Relaxed structures from a DFT study of interstitial H in amorphous Sn-Zn oxide (Sn:Zn = 1:2)

They can include metastable forms and reference structures, such as a clean host or a free molecule. Learned potentials proposed many of the starting structures, and made any amorphous part.

A periodic cell (HO88Sn22Zn44, charge +1), relaxed in r2SCAN:
155
Lattice="12.3566 0 0 0 12.3566 0 0 0 12.3566" pbc="T T T"
O 8.275 0.827 0.049
Zn 4.059 10.966 0.019
Zn 10.629 5.816 0.236
O 0.896 1.48 0.522
Zn 2.828 1.746 0.481
O 2.218 7.707 0.476
Zn 6.457 9.586 0.451
Zn 6.347 0.962 0.56
O 4.839 2.24 0.65
Zn 11.497 2.407 0.682
O 7.216 4.347 0.791
O 5.771 11.473 0.813
O 4.308 5.49 0.908
O 4.597 8.949 0.896
Zn 11.279 9.159 0.885
Sn 7.657 6.391 0.966
O 2.709 11.837 1.133
O 11.651 7.211 1.178
O 7.974 8.529 1.204
Sn 0.499 11.961 1.205
O 1.008 4.473 1.307
O 9.667 2.705 1.467
Zn 1.114 6.378 1.506
O 9.438 5.859 1.947
O 0.388 10.053 1.873
O 11.021 0.223 2.016
Sn 9.037 0.836 2.035
Zn 2.048 9.046 2.04
O 7.136 1.554 2.362
O 8.316 11.362 2.513
O 2.832 1.986 2.606
Zn 7.254 3.512 2.579
O 6.611 6.401 2.644
O 10.409 9.098 2.674
Zn 4.798 2.257 2.773
Zn 4.837 5.545 2.809
Zn 6.365 11.633 2.763
Zn 10.183 4.008 2.867
Zn 4.798 8.823 2.939
Sn 1.545 3.499 2.984
Sn 8.412 9.364 2.99
O 12.045 2.617 3.08
Sn 10.738 7.074 3.09
O 1.251 7.6 3.101
O 2.812 5.064 3.196
Sn 2.978 12.087 3.177
O 0.993 12.299 3.21
O 4.867 0.345 3.338
O 6.423 9.697 3.474
O 3.155 10.028 3.498
O 5.528 3.838 3.596
O 11.48 5.296 3.555
Zn 11.929 9.873 3.947
O 8.52 3.974 4.027
O 4.382 7.239 3.974
Sn 11.706 0.854 4.054
O 9.568 1.232 4.123
Zn 7.753 5.839 4.113
O 8.853 7.47 4.081
Sn 2.483 6.671 4.321
O 11.323 7.99 4.931
O 8.734 9.957 4.926
O 11.099 11.431 4.858
O 1.486 3.339 5.033
Zn 12.037 4.596 5.233
Zn 9.154 11.818 5.161
O 3.025 12.084 5.282
Zn 5.039 0.551 5.351
Zn 6.728 9.883 5.533
O 4.134 2.271 5.623
Sn 8.746 2.583 5.603
O 1.144 5.945 5.586
O 6.646 11.834 5.618
O 6.786 2.19 5.708
Sn 5.492 3.837 5.679
O 6.591 5.604 5.684
O 0.778 9.895 5.697
Zn 2.188 1.547 5.85
O 10.584 3.396 5.822
Sn 2.783 10.09 5.818
O 0.261 1.021 5.903
O 3.892 5.206 5.874
O 2.651 8.035 5.931
Sn 9.524 8.286 5.915
Zn 4.568 7.274 6.072
O 4.829 9.52 6.083
Zn 0.552 7.842 6.234
Sn 2.196 4.46 6.652
O 7.576 8.45 6.706
Zn 11.925 11.076 6.733
O 8.94 0.628 6.758
O 9.248 6.456 6.832
Zn 11.924 2.388 7.043
H 4.943 9.717 7.026
O 8.395 3.707 7.315
O 0.205 4.265 7.277
Zn 10.061 4.717 7.306
Sn 7.214 6.571 7.32
O 10.339 9.531 7.293
Sn 6.96 0.272 7.448
Zn 4.389 2.214 7.736
O 2.5 2.684 7.666
O 4.902 0.395 7.759
O 5.591 3.707 7.796
O 2.883 10.517 7.832
O 5.305 7.1 7.859
O 12.276 7.125 7.891
O 7.051 10.799 8.303
O 10.687 2.215 8.447
O 2.35 5.483 8.394
Zn 10.112 0.424 8.454
Zn 8.704 9.834 8.513
O 11.894 11.716 8.557
Zn 11.102 8.302 8.737
Zn 3.43 12.118 8.935
O 7.287 1.37 9.044
Sn 7.301 3.352 8.979
Sn 0.375 5.498 8.963
Zn 3.845 6.474 8.989
O 7.544 5.621 9.061
O 10.677 5.088 9.172
Zn 3.207 9.498 9.326
O 9.294 8.213 9.501
Zn 2.258 2.746 9.614
O 9.547 11.373 9.69
Zn 9.279 6.253 9.841
O 0.524 3.606 9.924
Zn 6.1 10.646 9.928
O 2.389 0.875 10.045
O 0.015 9.03 10.069
Sn 10.818 3.175 10.176
O 3.226 7.977 10.335
Sn 11.427 10.756 10.313
O 8.811 3.422 10.408
O 4.284 10.833 10.419
Zn 6.326 5.843 10.494
O 6.161 3.769 10.648
O 4.346 5.712 10.714
Zn 0.658 0.897 10.808
O 0.658 6.142 10.842
Zn 1.258 7.939 11.062
O 11.197 1.454 11.151
O 7.421 10.063 11.187
Zn 8.878 8.668 11.415
Zn 8.642 11.623 11.391
O 2.834 3.324 11.476
O 0.417 11.425 11.614
Zn 1.01 4.386 11.742
O 9.012 6.642 11.744
Sn 4.665 4.001 11.939
O 6.255 7.131 11.925
O 10.257 10.048 11.899
O 11.179 4.114 11.978
Zn 8.413 3.08 12.241
Sn 4.138 7.241 12.157

A periodic cell (HO88Sn22Zn44, charge +1), relaxed in HSE06:
155
Lattice="12.3566 0 0 0 12.3566 0 0 0 12.3566" pbc="T T T"
Zn 4.073 10.967 0.028
O 8.293 0.806 0.077
Zn 10.614 5.821 0.251
O 0.893 1.469 0.515
Zn 2.82 1.78 0.499
O 2.23 7.687 0.475
Zn 6.459 9.577 0.466
Zn 6.358 0.965 0.572
O 4.849 2.256 0.644
Zn 11.488 2.404 0.65
O 7.255 4.352 0.796
O 5.78 11.472 0.825
O 4.322 5.474 0.893
O 4.597 8.935 0.889
Zn 11.269 9.166 0.906
Sn 7.656 6.388 0.979
O 2.702 11.82 1.143
O 11.638 7.214 1.197
O 7.967 8.524 1.234
Sn 0.502 11.97 1.212
O 0.998 4.468 1.3
O 9.679 2.696 1.477
Zn 1.101 6.378 1.517
O 0.381 10.07 1.872
O 11.031 0.232 2.028
Sn 9.046 0.839 2.048
O 9.43 5.872 1.957
Zn 2.031 9.044 2.026
O 7.149 1.539 2.373
O 8.337 11.369 2.543
O 2.818 2.013 2.586
Zn 7.252 3.503 2.579
O 6.613 6.377 2.644
O 10.397 9.093 2.689
Zn 4.774 2.254 2.788
Zn 4.832 5.532 2.806
Zn 6.376 11.654 2.774
Zn 10.186 3.999 2.888
Zn 4.803 8.826 2.947
Sn 1.54 3.509 2.974
Sn 8.409 9.371 3.003
O 12.055 2.626 3.104
Sn 10.716 7.076 3.095
O 1.25 7.608 3.102
O 2.787 5.084 3.175
Sn 2.974 12.051 3.175
O 1.005 12.319 3.202
O 4.84 0.339 3.34
O 6.429 9.706 3.474
O 3.148 10.016 3.491
O 5.528 3.829 3.603
O 11.468 5.313 3.559
O 8.518 3.964 4.032
O 4.373 7.23 3.961
Zn 11.91 9.867 3.962
Sn 11.717 0.86 4.052
O 9.588 1.243 4.133
Zn 7.751 5.835 4.119
O 8.844 7.476 4.085
Sn 2.481 6.681 4.303
O 11.298 7.986 4.932
O 8.738 9.955 4.931
O 11.116 11.443 4.866
O 1.507 3.37 5.016
Zn 12.056 4.589 5.218
Zn 9.168 11.824 5.158
O 3.01 12.058 5.273
Zn 5.003 0.514 5.37
Zn 6.724 9.891 5.538
O 4.148 2.266 5.609
Sn 8.751 2.588 5.61
O 1.163 5.952 5.573
O 6.641 11.841 5.624
O 6.803 2.202 5.716
Sn 5.503 3.828 5.677
O 6.6 5.587 5.698
O 0.781 9.877 5.707
Zn 2.19 1.57 5.83
O 10.571 3.423 5.828
Sn 2.775 10.079 5.826
O 0.268 1.064 5.874
O 3.904 5.189 5.864
O 2.655 8.035 5.909
Sn 9.505 8.283 5.914
Zn 4.551 7.254 6.068
O 4.815 9.53 6.069
Zn 0.546 7.823 6.223
Sn 2.206 4.474 6.64
O 7.566 8.443 6.699
Zn 11.903 11.017 6.75
O 8.937 0.631 6.762
O 9.226 6.469 6.834
Zn 11.918 2.409 7.03
H 4.918 9.721 7.01
O 8.403 3.688 7.33
O 0.223 4.276 7.262
Zn 10.041 4.732 7.305
Sn 7.201 6.575 7.317
O 10.332 9.514 7.286
Sn 6.966 0.282 7.437
O 2.52 2.71 7.647
O 4.906 0.397 7.733
Zn 4.401 2.22 7.715
O 5.605 3.707 7.787
O 5.301 7.095 7.849
O 2.898 10.495 7.829
O 12.279 7.12 7.892
O 7.071 10.824 8.305
O 2.345 5.499 8.373
Zn 10.123 0.422 8.471
O 10.711 2.206 8.453
Zn 8.717 9.845 8.526
O 11.882 11.678 8.567
Zn 11.107 8.295 8.738
Sn 0.378 5.493 8.944
Zn 3.432 12.118 8.912
O 7.25 1.384 9.027
Sn 7.297 3.355 8.976
Zn 3.845 6.467 8.998
O 7.535 5.631 9.05
O 10.682 5.092 9.164
Zn 3.245 9.509 9.348
O 9.301 8.212 9.502
Zn 2.239 2.746 9.592
O 9.56 11.371 9.715
Zn 9.269 6.25 9.84
O 0.518 3.615 9.911
Zn 6.123 10.671 9.933
O 2.359 0.876 9.991
O 0.003 9.024 10.089
Sn 10.817 3.189 10.161
O 3.247 7.979 10.349
Sn 11.422 10.74 10.324
O 8.811 3.414 10.393
O 4.3 10.852 10.418
Zn 6.337 5.834 10.511
O 6.156 3.774 10.645
O 4.352 5.714 10.72
Zn 0.653 0.886 10.806
O 0.668 6.135 10.812
Zn 1.277 7.919 11.047
O 11.198 1.484 11.141
O 7.417 10.057 11.199
Zn 8.869 8.657 11.409
Zn 8.67 11.59 11.435
O 2.84 3.32 11.464
O 0.379 11.434 11.628
Zn 1.004 4.394 11.729
O 8.997 6.639 11.75
Sn 4.657 3.996 11.924
O 6.254 7.116 11.946
O 10.25 10.037 11.902
O 11.16 4.125 11.961
Zn 8.448 3.094 12.242
Sn 4.144 7.228 12.164

A periodic cell (HO88Sn22Zn44, charge -1), relaxed in r2SCAN:
155
Lattice="12.3566 0 0 0 12.3566 0 0 0 12.3566" pbc="T T T"
O 8.295 0.863 0.003
Zn 10.631 5.804 0.266
Zn 6.302 1.069 0.389
O 2.152 7.584 0.412
O 0.979 1.582 0.508
O 4.748 2.296 0.64
Zn 6.384 9.439 0.644
O 5.786 11.591 0.644
Zn 11.527 2.427 0.679
O 7.042 4.341 0.65
O 4.339 9.068 0.717
O 4.3 5.537 0.867
Zn 11.333 9.203 0.936
Sn 7.681 6.387 0.983
Sn 0.597 12.005 1.104
O 2.767 11.966 1.082
O 11.612 7.217 1.217
O 8.29 8.435 1.245
O 0.958 4.453 1.326
O 9.655 2.748 1.421
Zn 1.097 6.365 1.548
O 0.59 10.052 1.507
O 11.047 0.272 1.926
Zn 2.202 9.043 1.919
Sn 9.038 0.881 1.994
O 9.44 5.789 1.971
O 7.126 1.602 2.253
Zn 6.369 11.677 2.529
Zn 7.179 3.543 2.552
O 8.369 11.427 2.597
Zn 4.736 2.234 2.658
O 6.656 6.255 2.656
Zn 4.804 5.568 2.779
O 10.53 9.174 2.795
O 6.423 9.66 2.794
O 2.805 1.916 2.872
Zn 10.193 3.997 2.866
Sn 1.542 3.454 2.975
Sn 8.449 9.403 3.007
O 12.022 2.613 3.094
Sn 10.741 7.092 3.113
O 1.284 7.652 3.087
O 2.754 5.066 3.18
Sn 2.969 12.13 3.156
O 0.948 12.209 3.174
O 4.907 0.317 3.3
O 3.108 10.08 3.448
O 5.449 3.805 3.544
O 11.466 5.311 3.594
Zn 4.828 9.059 3.6
Sn 11.676 0.806 3.981
O 8.516 3.921 3.99
O 4.358 7.193 3.961
O 9.564 1.241 4.08
Zn 7.833 5.797 4.107
O 8.882 7.461 4.08
Zn 11.871 9.809 4.229
Sn 2.458 6.671 4.332
O 11.039 11.45 4.898
O 1.437 3.314 5.047
O 11.312 7.966 5.033
O 8.582 9.911 4.974
Zn 9.073 11.784 5.13
Zn 5.161 0.613 5.24
Zn 12.024 4.585 5.253
O 3.045 12.105 5.271
O 6.764 2.19 5.632
Sn 8.721 2.568 5.604
Sn 5.453 3.817 5.631
O 6.61 5.51 5.598
O 1.14 5.932 5.619
O 4.811 9.428 5.639
O 4.151 2.222 5.686
Zn 2.209 1.521 5.795
O 10.559 3.372 5.842
O 3.851 5.137 5.841
O 0.816 9.995 5.804
O 6.584 11.794 5.775
O 0.25 0.976 5.894
Sn 2.866 10.126 5.881
O 2.596 8.049 5.954
Sn 9.447 8.252 5.961
Zn 4.564 7.409 6.054
Zn 0.575 7.866 6.305
Zn 6.562 9.907 6.315
Sn 2.182 4.411 6.647
O 8.919 0.647 6.694
Zn 12.106 11.398 6.731
O 9.238 6.376 6.811
O 7.523 8.278 6.774
Zn 11.912 2.349 7.048
O 8.306 3.782 7.329
O 0.189 4.244 7.29
Zn 10.057 4.652 7.343
Sn 7.196 6.352 7.294
O 10.259 9.446 7.351
Sn 6.97 0.262 7.567
O 2.463 2.62 7.67
O 5.263 6.885 7.733
Zn 4.374 2.228 7.759
O 5.602 3.708 7.781
O 2.971 10.571 7.87
O 12.345 7.129 7.964
O 5.014 0.496 8.063
O 7.065 10.701 8.279
O 10.652 2.29 8.449
Zn 9.918 0.548 8.546
O 2.381 5.324 8.462
Zn 8.758 9.802 8.632
O 11.85 11.859 8.579
Zn 11.111 8.284 8.775
O 7.684 1.384 8.999
Sn 0.386 5.461 8.979
Zn 3.905 6.316 8.995
Sn 7.253 3.369 9.056
O 10.684 5.102 9.176
O 7.442 5.681 9.182
Zn 3.581 12.124 9.173
Zn 3.282 9.421 9.287
Zn 2.405 2.918 9.607
O 9.339 8.191 9.634
H 6.068 8.427 9.557
O 9.517 11.381 9.72
Zn 9.244 6.205 9.876
O 0.545 3.557 9.952
Zn 6.128 10.084 9.958
O 0.024 9.096 10.052
Sn 10.806 3.221 10.202
O 2.559 1.03 10.287
Zn 6.4 6.975 10.261
O 3.172 7.852 10.254
Sn 11.432 10.826 10.308
O 8.802 3.551 10.434
O 4.325 10.736 10.393
O 6.035 3.067 10.628
Zn 0.655 1.041 10.72
O 4.784 5.821 10.674
O 0.626 6.129 10.84
Zn 1.223 7.939 11.028
O 11.176 1.491 11.141
O 2.988 3.591 11.367
O 7.451 10.007 11.376
Zn 8.567 11.584 11.434
O 0.473 11.585 11.478
Zn 8.956 8.679 11.566
Zn 1.105 4.411 11.758
O 8.997 6.572 11.764
Sn 4.933 4.102 11.906
O 10.325 10.113 11.932
O 11.211 4.135 11.982
Sn 4.098 7.273 12.141
Zn 8.352 3.028 12.214
O 6.262 7.385 12.185
Zn 2.919 1.691 12.33
Zn 4.071 10.94 12.349

A periodic cell (HO88Sn22Zn44, charge -1), relaxed in HSE06:
155
Lattice="12.3566 0 0 0 12.3566 0 0 0 12.3566" pbc="T T T"
O 8.311 0.856 0.021
Zn 4.08 10.932 0.004
Zn 10.626 5.804 0.281
Zn 6.313 1.07 0.398
O 2.169 7.579 0.418
O 0.976 1.577 0.498
O 4.753 2.307 0.623
Zn 11.513 2.417 0.648
O 5.789 11.596 0.638
O 7.06 4.336 0.653
O 4.376 9.053 0.676
Zn 6.397 9.409 0.653
O 4.312 5.533 0.855
Sn 7.682 6.372 0.989
Zn 11.323 9.21 0.958
Sn 0.607 12.016 1.104
O 2.764 11.964 1.089
O 11.604 7.217 1.241
O 0.964 4.446 1.328
O 8.275 8.424 1.267
O 9.665 2.742 1.431
O 0.586 10.07 1.475
Zn 1.094 6.365 1.557
O 11.053 0.287 1.932
Zn 2.165 9.043 1.935
Sn 9.043 0.883 2.003
O 9.435 5.793 1.979
O 7.138 1.595 2.256
Zn 6.372 11.672 2.512
Zn 4.717 2.237 2.642
Zn 7.178 3.538 2.559
O 8.38 11.424 2.581
O 6.663 6.228 2.655
Zn 4.805 5.563 2.776
O 10.518 9.162 2.807
O 6.429 9.664 2.814
O 2.794 1.918 2.872
Zn 10.192 3.993 2.884
Sn 1.545 3.454 2.972
Sn 8.448 9.41 3.01
O 12.036 2.619 3.125
Sn 10.718 7.091 3.117
O 1.291 7.644 3.094
O 2.742 5.069 3.177
Sn 2.968 12.124 3.156
O 0.952 12.223 3.159
O 4.899 0.315 3.291
O 3.11 10.085 3.422
O 5.443 3.799 3.545
O 11.452 5.327 3.602
Zn 4.821 9.066 3.611
Sn 11.684 0.81 3.971
O 8.517 3.914 3.999
O 4.352 7.192 3.963
O 9.575 1.242 4.087
Zn 7.83 5.793 4.118
O 8.876 7.462 4.082
Sn 2.461 6.669 4.325
Zn 11.827 9.801 4.281
O 11.055 11.473 4.904
O 1.457 3.327 5.041
O 11.291 7.961 5.039
O 8.61 9.912 4.961
Zn 5.23 0.652 5.202
Zn 12.042 4.578 5.239
Zn 9.093 11.786 5.153
O 3.02 12.091 5.252
O 6.772 2.204 5.596
Sn 8.724 2.564 5.609
Sn 5.459 3.817 5.625
O 6.616 5.496 5.617
O 1.161 5.931 5.613
O 4.785 9.443 5.644
O 4.171 2.217 5.677
Zn 2.226 1.529 5.775
O 10.549 3.387 5.844
O 3.858 5.121 5.839
O 0.818 10 5.822
O 6.588 11.799 5.814
O 0.254 0.993 5.883
O 2.586 8.061 5.93
Sn 2.854 10.134 5.888
Sn 9.423 8.249 5.955
Zn 4.54 7.422 6.053
Zn 0.574 7.849 6.302
Zn 6.526 9.917 6.347
Sn 2.191 4.414 6.641
O 8.908 0.653 6.707
O 7.497 8.281 6.743
Zn 12.156 11.442 6.734
O 9.201 6.387 6.81
Zn 11.907 2.372 7.034
O 8.318 3.74 7.332
O 0.205 4.251 7.278
Zn 10.031 4.667 7.335
Sn 7.17 6.376 7.292
O 10.229 9.415 7.351
Sn 6.974 0.248 7.599
Zn 4.392 2.224 7.733
O 2.487 2.637 7.658
O 5.248 6.895 7.729
O 5.625 3.697 7.762
O 2.967 10.571 7.864
O 12.345 7.121 7.964
O 5.031 0.503 8.087
O 7.068 10.697 8.299
O 2.373 5.331 8.446
O 10.676 2.278 8.457
Zn 9.937 0.542 8.558
Zn 8.765 9.796 8.65
O 11.851 11.841 8.594
Zn 11.106 8.275 8.77
O 7.671 1.387 9.007
Sn 7.256 3.367 9.045
Sn 0.386 5.455 8.965
Zn 3.888 6.323 9.001
O 10.687 5.102 9.162
O 7.435 5.683 9.156
Zn 3.586 12.131 9.175
Zn 3.294 9.433 9.295
Zn 2.389 2.92 9.597
O 9.335 8.174 9.64
H 6.049 8.419 9.556
O 9.532 11.373 9.733
O 0.537 3.565 9.94
Zn 9.232 6.189 9.882
Zn 6.13 10.088 9.985
O 0.011 9.089 10.059
Sn 10.805 3.235 10.188
O 2.542 1.038 10.276
Zn 6.398 6.958 10.267
O 3.173 7.859 10.26
Sn 11.431 10.807 10.314
O 8.805 3.553 10.419
O 4.322 10.744 10.394
O 6.036 3.111 10.612
Zn 0.636 1.033 10.71
O 4.767 5.828 10.68
O 0.632 6.121 10.817
Zn 1.235 7.922 11.02
O 11.166 1.518 11.132
O 2.993 3.595 11.357
O 7.456 9.999 11.389
O 0.436 11.597 11.486
Zn 8.597 11.563 11.466
Zn 8.952 8.662 11.569
Zn 1.099 4.414 11.752
O 8.992 6.563 11.775
Sn 4.926 4.106 11.895
O 10.322 10.099 11.93
O 11.204 4.143 11.967
Sn 4.102 7.266 12.138
Zn 8.375 3.037 12.213
O 6.273 7.347 12.189
Zn 2.914 1.705 12.305

A periodic cell (HO88Sn22Zn44, charge +1), relaxed in r2SCAN:
155
Lattice="12.3566 0 0 0 12.3566 0 0 0 12.3566" pbc="T T T"
O 8.302 0.803 0.053
Zn 10.631 5.827 0.259
Zn 6.475 9.604 0.41
Zn 6.368 0.994 0.494
O 0.871 1.494 0.524
Zn 2.826 1.699 0.453
O 2.221 7.682 0.466
O 4.847 2.241 0.635
Zn 11.49 2.426 0.66
O 7.248 4.357 0.8
O 4.598 8.977 0.785
O 5.788 11.495 0.754
O 4.307 5.486 0.882
Zn 11.236 9.169 0.902
Sn 7.662 6.406 0.994
O 2.713 11.896 1.074
O 11.651 7.225 1.189
Sn 0.482 11.969 1.19
O 0.962 4.448 1.306
O 7.921 8.557 1.283
O 9.673 2.699 1.472
Zn 1.112 6.352 1.509
O 0.355 10.063 1.854
O 11.004 0.197 2.017
Sn 9.04 0.823 2.037
O 9.442 5.875 1.97
Zn 1.963 9.007 2.021
O 7.136 1.535 2.345
O 2.824 1.969 2.586
Zn 7.255 3.502 2.571
O 8.293 11.349 2.559
O 6.622 6.358 2.666
O 10.391 9.101 2.699
Zn 6.371 11.733 2.682
Zn 4.778 2.255 2.758
Zn 4.837 5.514 2.784
Zn 4.624 8.786 2.785
Zn 10.192 3.999 2.873
Sn 1.527 3.465 2.975
O 12.024 2.601 3.104
Sn 10.752 7.085 3.111
O 1.239 7.551 3.114
Sn 8.396 9.363 3.07
Sn 2.968 12.077 3.135
O 2.796 5.018 3.17
O 0.984 12.303 3.191
O 4.855 0.346 3.324
O 6.275 9.718 3.359
O 3.102 10.028 3.355
O 5.537 3.808 3.598
O 11.471 5.294 3.564
O 4.351 7.208 3.853
O 8.524 3.943 4.029
Zn 11.95 9.861 3.985
Sn 11.689 0.827 4.05
O 9.559 1.207 4.122
Zn 7.783 5.817 4.121
O 8.846 7.47 4.113
Sn 2.5 6.617 4.327
H 5.942 9.746 4.296
O 11.332 8.01 4.947
O 11.091 11.411 4.863
O 1.484 3.293 5.032
O 8.646 9.929 4.986
Zn 12.043 4.588 5.231
Zn 9.13 11.77 5.178
O 3.04 12.063 5.242
Zn 5 0.48 5.348
O 4.159 2.238 5.634
Sn 8.774 2.576 5.606
O 1.143 5.918 5.584
Sn 5.484 3.828 5.677
O 6.604 5.579 5.672
O 4.878 9.45 5.666
O 0.871 9.926 5.682
O 6.608 11.797 5.688
Zn 2.201 1.517 5.835
O 6.813 2.16 5.783
O 10.608 3.377 5.819
O 3.882 5.18 5.831
Sn 2.915 10.048 5.807
O 0.263 0.961 5.922
O 2.663 7.993 5.922
Sn 9.519 8.303 5.943
Zn 4.645 7.456 5.987
Zn 0.592 7.868 6.225
Zn 6.511 9.983 6.5
Sn 2.201 4.438 6.639
O 8.968 0.642 6.743
Zn 12.092 11.199 6.696
O 9.247 6.434 6.792
O 7.637 8.44 6.923
Zn 11.949 2.373 7.042
O 8.409 3.722 7.315
O 0.211 4.25 7.281
Zn 10.086 4.719 7.298
Sn 7.22 6.517 7.324
O 10.362 9.526 7.307
Sn 6.971 0.427 7.41
Zn 4.376 2.233 7.749
O 2.484 2.654 7.653
O 4.929 0.433 7.822
O 5.6 3.717 7.801
O 5.309 7.085 7.794
O 2.955 10.515 7.803
O 12.328 7.122 7.881
O 7.096 10.859 8.255
Zn 10.135 0.419 8.44
O 10.693 2.217 8.436
O 2.376 5.43 8.398
Zn 8.764 9.83 8.548
O 11.928 11.734 8.553
Zn 11.146 8.297 8.713
Zn 3.881 6.441 8.932
Zn 3.439 12.107 8.942
Sn 7.319 3.379 8.991
Sn 0.4 5.492 8.956
O 7.343 1.398 9.067
O 7.56 5.617 9.084
O 10.695 5.097 9.162
Zn 3.32 9.461 9.258
O 9.359 8.199 9.524
Zn 2.253 2.735 9.603
O 9.573 11.371 9.68
O 0.527 3.599 9.928
Zn 9.306 6.252 9.862
Zn 6.137 10.692 9.902
O 2.393 0.868 10.054
O 0.028 9.024 10.071
Sn 10.823 3.182 10.161
O 3.244 7.965 10.301
Sn 11.452 10.75 10.293
O 8.826 3.452 10.413
O 4.321 10.833 10.388
Zn 6.358 5.827 10.535
O 6.177 3.757 10.666
O 4.369 5.703 10.682
Zn 0.65 0.904 10.794
O 0.685 6.134 10.833
Zn 1.281 7.936 11.04
O 11.19 1.463 11.139
O 7.45 10.057 11.144
Zn 8.902 8.665 11.402
Zn 8.7 11.601 11.41
O 2.824 3.31 11.469
O 0.417 11.436 11.602
Zn 1.013 4.383 11.741
O 9.012 6.667 11.769
Sn 4.649 3.993 11.919
O 6.265 7.128 11.941
O 10.252 10.071 11.894
O 11.154 4.13 11.966
Sn 4.138 7.233 12.114
Zn 8.456 3.12 12.249
Zn 4.059 10.969 12.343

A periodic cell (HO88Sn22Zn44, charge +1), relaxed in HSE06:
155
Lattice="12.3566 0 0 0 12.3566 0 0 0 12.3566" pbc="T T T"
O 8.325 0.774 0.079
Zn 10.618 5.833 0.274
Zn 6.477 9.588 0.421
Zn 6.384 0.994 0.495
O 0.863 1.487 0.516
Zn 2.819 1.717 0.465
O 2.231 7.66 0.462
O 4.859 2.253 0.624
Zn 11.477 2.421 0.625
O 7.283 4.367 0.804
O 4.598 8.96 0.785
O 5.798 11.492 0.758
O 4.319 5.471 0.871
Zn 11.235 9.174 0.921
Sn 7.661 6.406 1.009
O 2.71 11.899 1.074
O 11.641 7.224 1.212
Sn 0.485 11.979 1.189
O 0.951 4.441 1.302
O 7.913 8.55 1.319
O 9.684 2.692 1.485
Zn 1.104 6.35 1.525
O 0.357 10.083 1.836
O 11.014 0.213 2.023
Sn 9.047 0.825 2.046
O 9.435 5.888 1.982
Zn 1.948 9.006 2.007
O 7.147 1.525 2.348
O 2.814 1.992 2.568
Zn 7.253 3.498 2.572
O 8.309 11.354 2.575
O 6.624 6.333 2.67
O 10.388 9.097 2.714
Zn 6.38 11.746 2.681
Zn 4.764 2.25 2.754
Zn 4.832 5.503 2.786
Zn 4.633 8.793 2.8
Zn 10.194 3.991 2.897
Sn 1.527 3.472 2.966
O 12.035 2.613 3.137
Sn 10.732 7.087 3.118
O 1.246 7.559 3.117
Sn 8.402 9.373 3.079
Sn 2.965 12.05 3.128
O 2.771 5.037 3.156
O 0.996 12.325 3.178
O 4.834 0.339 3.316
O 3.102 10.023 3.328
O 6.284 9.728 3.368
O 5.534 3.796 3.602
O 11.457 5.311 3.575
O 4.344 7.202 3.854
Sn 11.698 0.833 4.036
O 8.521 3.931 4.037
Zn 11.922 9.848 4.026
O 9.576 1.217 4.128
Zn 7.782 5.813 4.132
O 8.842 7.476 4.116
Sn 2.498 6.625 4.317
H 5.957 9.77 4.298
O 11.111 11.434 4.864
O 1.502 3.309 5.019
O 11.313 8.008 4.952
O 8.667 9.929 4.981
Zn 12.06 4.58 5.22
Zn 9.154 11.771 5.187
O 3.031 12.044 5.229
Zn 4.986 0.46 5.345
O 4.174 2.23 5.623
Sn 8.776 2.574 5.613
O 1.162 5.918 5.576
Sn 5.49 3.818 5.675
O 6.614 5.552 5.688
O 4.855 9.462 5.672
O 0.881 9.937 5.698
O 6.601 11.797 5.699
Zn 2.212 1.536 5.816
O 6.824 2.163 5.788
O 10.596 3.393 5.825
O 3.89 5.156 5.822
Sn 2.909 10.048 5.829
O 0.271 0.973 5.909
O 2.654 8.001 5.904
Sn 9.495 8.296 5.944
Zn 4.629 7.465 5.985
Zn 0.586 7.856 6.222
Zn 6.486 9.989 6.52
Sn 2.211 4.446 6.63
O 8.961 0.644 6.747
Zn 12.166 11.279 6.685
O 9.217 6.439 6.79
O 7.606 8.426 6.89
Zn 11.944 2.391 7.031
O 8.413 3.694 7.328
O 0.228 4.255 7.266
Zn 10.06 4.728 7.295
Sn 7.2 6.518 7.322
O 10.326 9.493 7.309
Sn 6.971 0.432 7.401
O 2.501 2.673 7.636
Zn 4.386 2.231 7.729
O 4.934 0.431 7.81
O 5.611 3.71 7.791
O 5.298 7.076 7.784
O 2.952 10.506 7.81
O 12.326 7.112 7.88
O 7.102 10.868 8.257
O 10.713 2.206 8.44
O 2.368 5.436 8.382
Zn 10.138 0.415 8.457
Zn 8.769 9.83 8.553
O 11.923 11.72 8.56
Zn 11.144 8.293 8.704
Sn 0.398 5.485 8.938
Zn 3.875 6.435 8.943
Zn 3.447 12.112 8.938
Sn 7.31 3.377 8.988
O 7.314 1.405 9.052
O 7.543 5.619 9.072
O 10.696 5.096 9.151
Zn 3.34 9.478 9.286
O 9.353 8.184 9.521
Zn 2.236 2.739 9.585
O 9.589 11.361 9.698
O 0.516 3.606 9.917
Zn 9.291 6.241 9.86
Zn 6.159 10.712 9.915
O 2.369 0.875 10.015
Sn 10.819 3.195 10.143
O 0.025 9.021 10.071
O 3.26 7.966 10.314
Sn 11.454 10.733 10.291
O 8.822 3.448 10.396
O 4.335 10.847 10.391
Zn 6.367 5.817 10.554
O 6.166 3.76 10.661
O 4.374 5.707 10.691
Zn 0.638 0.898 10.787
O 0.684 6.126 10.805
Zn 1.296 7.914 11.023
O 11.185 1.492 11.127
O 7.451 10.047 11.158
Zn 8.9 8.651 11.387
Zn 8.733 11.565 11.449
O 2.828 3.309 11.462
O 0.38 11.449 11.606
Zn 1.006 4.388 11.731
O 8.996 6.66 11.777
Sn 4.64 3.988 11.907
O 10.257 10.046 11.888
O 11.126 4.139 11.95
O 6.263 7.114 11.963
Sn 4.142 7.221 12.122
Zn 8.502 3.157 12.253
Zn 4.072 10.967 12.355
